First-principles data

Formula, Symmetry, Method, Result
Nd7 O4 Se8 V1, No. 55, r²SCAN, number of electrons in occupied 4p states per Se atom 4.7; band center ε_4p − E_VBM of occupied Se states -2.50 eV
Sr-Ru-Ir-In compound Sr₂RuIrIn₄, No. 38, r²SCAN, number of electrons in occupied 5p states per In atom 2.2; occupied In 5p band center relative to the Fermi level -2.60 eV
V-Ni-Pt compound VNi₆Pt, No. 187, r²SCAN, number of electrons in occupied 3d states per V atom 3.9; occupied V 3d band center relative to the Fermi level -2.60 eV; number of electrons in occupied 3d states per Ni atom 8.8; occupied Ni 3d band center relative to the Fermi level -2.11 eV; number of electrons in occupied 5d states per Pt atom 9.0; occupied Pt 5d band center relative to the Fermi level -4.35 eV
Re-Ga compound ReGa₃, No. 136, r²SCAN, number of electrons in occupied 5d states per Re atom 6.2; occupied Re 5d band center relative to the Fermi level -2.89 eV; number of electrons in occupied 4s states per Ga atom 1.1; occupied Ga 4s band center relative to the Fermi level -6.30 eV; number of electrons in occupied 4p states per Ga atom 1.9; occupied Ga 4p band center relative to the Fermi level -3.73 eV
Ac2 O2 Te1, No. 139, r²SCAN, number of electrons in occupied 5s states per Te atom 1.6; band center ε_5s − E_VBM of occupied Te states -9.66 eV; number of electrons in occupied 5p states per Te atom 4.5; band center ε_5p − E_VBM of occupied Te states -1.19 eV
ordered CsGdSe₁.₅S₀.₅, No. 156, r2SCAN+rVV10, number of electrons in occupied 5p states per Cs atom 6.0; band center ε_5p − E_VBM of occupied Cs states -8.21 eV; number of electrons in occupied 5d states per Gd atom 1.8; number of electrons in occupied 4f states per Gd atom 7.1; band center ε_4f − E_VBM of occupied Gd states -4.24 eV; number of electrons in occupied 4p states per Se atom 4.9
SnWO4, P21/c, r²SCAN, number of electrons in occupied 5s states per Sn atom 1.7; band center ε_5s − E_VBM of occupied Sn states -3.46 eV; number of electrons in occupied 5p states per Sn atom 0.9; band center ε_5p − E_VBM of occupied Sn states -3.74 eV; number of electrons in occupied 5d states per W atom 3.1; band center ε_5d − E_VBM of occupied W states -5.24 eV
lithium aluminum nitride, No. 206, r²SCAN, number of electrons in occupied 3p states per Al atom 1.0; band center ε_3p − E_VBM of occupied Al states -2.73 eV; number of electrons in occupied 2p states per N atom 4.8; band center ε_2p − E_VBM of occupied N states -1.57 eV
O7 Rb1 Sb1 Zn4, No. 186, r²SCAN, number of electrons in occupied 5p states per Sb atom 1.1; band center ε_5p − E_VBM of occupied Sb states -4.84 eV; number of electrons in occupied 2p states per O atom 5.3; band center ε_2p − E_VBM of occupied O states -2.55 eV
SrCeNi₂Ge₄ (strontium cerium nickel germanide), No. 38, r²SCAN, number of electrons in occupied 5d states per Ce atom 2.3; occupied Ce 5d band center relative to the Fermi level -2.72 eV; number of electrons in occupied 4f states per Ce atom 1.1; occupied Ce 4f band center relative to the Fermi level -0.41 eV; number of electrons in occupied 3d states per Ni atom 8.9; occupied Ni 3d band center relative to the Fermi level -2.13 eV
Tl₂CdF₈ (thallium cadmium fluoride), No. 12, r²SCAN, number of electrons in occupied 6s states per Tl atom 0.6; band center ε_6s − E_VBM of occupied Tl states -4.83 eV; number of electrons in occupied 6p states per Tl atom 0.5; band center ε_6p − E_VBM of occupied Tl states -2.58 eV; number of electrons in occupied 4d states per Cd atom 9.9; band center ε_4d − E_VBM of occupied Cd states -4.58 eV
Ca2Pd6InB, C2/m, r²SCAN, number of electrons in occupied 4d states per Pd atom 9.4; occupied Pd 4d band center relative to the Fermi level -2.93 eV; number of electrons in occupied 5s states per In atom 1.3; occupied In 5s band center relative to the Fermi level -6.07 eV; number of electrons in occupied 5p states per In atom 2.4; occupied In 5p band center relative to the Fermi level -2.53 eV
Pd-Pt-Cu compound Pd₄PtCu₇, No. 164, r²SCAN, number of electrons in occupied 4d states per Pd atom 9.4; occupied Pd 4d band center relative to the Fermi level -2.89 eV; number of electrons in occupied 5d states per Pt atom 9.1; occupied Pt 5d band center relative to the Fermi level -3.62 eV; number of electrons in occupied 3d states per Cu atom 9.8; occupied Cu 3d band center relative to the Fermi level -2.48 eV
CrUMoO₆ (chromium uranium molybdenum oxide), No. 163, r2SCAN+U, number of electrons in occupied 3d states per Cr atom 4.1; band center ε_3d − E_VBM of occupied Cr states -2.82 eV; number of electrons in occupied 6d states per U atom 1.6; band center ε_6d − E_VBM of occupied U states -4.97 eV; number of electrons in occupied 5f states per U atom 2.4; band center ε_5f − E_VBM of occupied U states -2.98 eV
Ca-Hf-Rh compound CaHfRh₂, No. 123, r²SCAN, number of electrons in occupied 5d states per Hf atom 2.8; occupied Hf 5d band center relative to the Fermi level -3.09 eV; number of electrons in occupied 4d states per Rh atom 8.5; occupied Rh 4d band center relative to the Fermi level -2.60 eV
Sr-Rh-Zn compound SrRhZn₂, No. 63, r²SCAN, number of electrons in occupied 4d states per Rh atom 9.0; occupied Rh 4d band center relative to the Fermi level -2.13 eV; number of electrons in occupied 3d states per Zn atom 10; occupied Zn 3d band center relative to the Fermi level -7.26 eV
SrYO, C2/m, r2SCAN+rVV10, number of electrons in occupied 4d states per Y atom 1.4; occupied Y 4d band center relative to the Fermi level -4.21 eV; number of electrons in occupied 2p states per O atom 4.9; occupied O 2p band center relative to the Fermi level -5.73 eV
Mn4 Sb1 Se8, No. 166, r²SCAN, number of electrons in occupied 3d states per Mn atom 5.3; occupied Mn 3d band center relative to the Fermi level -3.67 eV; number of electrons in occupied 5s states per Sb atom 1.9; occupied Sb 5s band center relative to the Fermi level -9.09 eV; number of electrons in occupied 5p states per Sb atom 2.4; number of electrons in occupied 4p states per Se atom 4.6
Rh-Cu-Zn-Ga compound RhCuZnGa, No. 216, r²SCAN, number of electrons in occupied 4d states per Rh atom 8.6; occupied Rh 4d band center relative to the Fermi level -2.74 eV; number of electrons in occupied 3d states per Cu atom 9.8; occupied Cu 3d band center relative to the Fermi level -3.57 eV; number of electrons in occupied 3d states per Zn atom 10; occupied Zn 3d band center relative to the Fermi level -7.74 eV
La₂Ir₅P₃ (lanthanum iridium phosphide), No. 72, r²SCAN, number of electrons in occupied 3p states per P atom 3.4; occupied P 3p band center relative to the Fermi level -5.33 eV
RbPbCuCl5, C2/c, r2SCAN+U+rVV10, number of electrons in occupied 4p states per Rb atom 6.0; band center ε_4p − E_VBM of occupied Rb states -9.20 eV; number of electrons in occupied 6s states per Pb atom 1.9; band center ε_6s − E_VBM of occupied Pb states -6.03 eV; number of electrons in occupied 6p states per Pb atom 1.3; number of electrons in occupied 3d states per Cu atom 9.3
Gd-Ag-Al compound Gd₂AgAl₃, No. 166, r²SCAN, number of electrons in occupied 5d states per Gd atom 2.3; occupied Gd 5d band center relative to the Fermi level -1.95 eV; number of electrons in occupied 4f states per Gd atom 7.0; occupied Gd 4f band center relative to the Fermi level -5.33 eV; number of electrons in occupied 4d states per Ag atom 9.7; occupied Ag 4d band center relative to the Fermi level -5.56 eV
Mo3Te2Se7Br10, P-1, r2SCAN+rVV10, number of electrons in occupied 4d states per Mo atom 5.1; band center ε_4d − E_VBM of occupied Mo states -2.59 eV; number of electrons in occupied 5s states per Te atom 1.9; band center ε_5s − E_VBM of occupied Te states -11.44 eV; number of electrons in occupied 5p states per Te atom 3.1; number of electrons in occupied 4p states per Se atom 4.0
Y₂Sc₄Te₉ (yttrium scandium telluride), No. 165, r2SCAN+rVV10, number of electrons in occupied 4d states per Y atom 1.8; number of electrons in occupied 3d states per Sc atom 1.7; band center ε_3d − E_VBM of occupied Sc states -2.40 eV; number of electrons in occupied 5s states per Te atom 1.7; band center ε_5s − E_VBM of occupied Te states -10.78 eV; number of electrons in occupied 5p states per Te atom 4.7
C₃₈H₂₀F₁₂N₄O₄Pd₂, No. 2, r2SCAN+rVV10, number of electrons in occupied 2p states per N atom 3.6; band center ε_2p − E_VBM of occupied N states -6.05 eV; number of electrons in occupied 1s states per H atom 0.7; band center ε_1s − E_VBM of occupied H states -6.96 eV; number of electrons in occupied 4d states per Pd atom 8.6; band center ε_4d − E_VBM of occupied Pd states -3.11 eV
Ba2Pd4AgSb3, P-4m2, r²SCAN, number of electrons in occupied 5s states per Sb atom 1.7; occupied Sb 5s band center relative to the Fermi level -9.57 eV; number of electrons in occupied 5p states per Sb atom 3.8; occupied Sb 5p band center relative to the Fermi level -2.94 eV
Ac1 Cl1 O3 Se1, No. 62, r²SCAN, number of electrons in occupied 3p states per Cl atom 5.4; band center ε_3p − E_VBM of occupied Cl states -1.08 eV; number of electrons in occupied 2p states per O atom 4.7; band center ε_2p − E_VBM of occupied O states -2.13 eV
V(OH)F, P212121, r2SCAN+U, number of electrons in occupied 2p states per F atom 5.7; band center ε_2p − E_VBM of occupied F states -6.96 eV
CsAgAlF6, Pnma, r²SCAN, number of electrons in occupied 5p states per Cs atom 5.9; band center ε_5p − E_VBM of occupied Cs states -5.34 eV; number of electrons in occupied 4d states per Ag atom 9.3; band center ε_4d − E_VBM of occupied Ag states -2.23 eV; number of electrons in occupied 3p states per Al atom 0.5; band center ε_3p − E_VBM of occupied Al states -4.43 eV
V4Pd5, I4/mmm, r²SCAN, number of electrons in occupied 3d states per V atom 3.8; occupied V 3d band center relative to the Fermi level -1.77 eV; number of electrons in occupied 4d states per Pd atom 9.3; occupied Pd 4d band center relative to the Fermi level -3.43 eV
AcTiO2N, P21, r²SCAN, number of electrons in occupied 6d states per Ac atom 1.1; band center ε_6d − E_VBM of occupied Ac states -3.41 eV; number of electrons in occupied 5f states per Ac atom 0.4; band center ε_5f − E_VBM of occupied Ac states -2.83 eV; number of electrons in occupied 3d states per Ti atom 2.0; band center ε_3d − E_VBM of occupied Ti states -3.45 eV
La-Ag-In compound La₃Ag₂In₄, No. 12, r²SCAN, number of electrons in occupied 5s states per In atom 1.1; occupied In 5s band center relative to the Fermi level -5.83 eV; number of electrons in occupied 5p states per In atom 2.2; occupied In 5p band center relative to the Fermi level -2.14 eV